Task: estimate the DFT (r2SCAN) result for Ni₄Pt₃ [R3, no. 146].
Answer: crystal density 15.13 g cm⁻³, ΔE vs. competing phases 49 meV per atom, energy of cohesion 5.14 eV/atom and electronic DOS g(E_F) 1.11 per eV per atom

Q: What does DFT (r2SCAN) give for KSr₄Al₃(BO₃)₆ [R3̄, no. 148]?
A: The crystal density is 3.85 g cm⁻³, the ΔE vs. competing phases is 84 meV per atom and the energy of cohesion is 6.27 eV/atom.

Q: What does DFT (r2SCAN) give for MgNiPt2 [I4/mmm]?
A: The crystal density is 13.79 g cm⁻³, the ΔE vs. competing phases is 46 meV per atom, the energy of cohesion is 4.93 eV/atom and the electronic DOS g(E_F) is 0.63 per eV per atom.

Task: estimate the r²SCAN+rVV10 result for InClF2 [P3221].
Answer: crystal density 4.60 g cm⁻³, ΔE vs. competing phases 55 meV per atom and energy of cohesion 3.73 eV/atom

Q: What does r²SCAN+rVV10 give for Ge₇SiO₁₆ [Cmmm, no. 65]?
A: The crystal density is 6.06 g cm⁻³, the ΔE vs. competing phases is 19 meV per atom and the energy of cohesion is 5.31 eV/atom.

Task: estimate the DFT (r2SCAN) result for YTa3O9 [Pmc21].
Answer: crystal density 7.52 g cm⁻³, ΔE vs. competing phases 21 meV per atom and energy of cohesion 7.41 eV/atom

Task: estimate the r²SCAN+rVV10 result for InSbTe4 [P2/m].
Answer: crystal density 6.66 g cm⁻³, ΔE vs. competing phases 93 meV per atom, energy of cohesion 2.72 eV/atom and electronic DOS g(E_F) 0.53 per eV per atom

Task: estimate the DFT (r2SCAN) result for AlCrVO₇ [P1̄, no. 2].
Answer: crystal density 3.16 g cm⁻³, ΔE vs. competing phases -11 meV per atom and energy of cohesion 5.57 eV/atom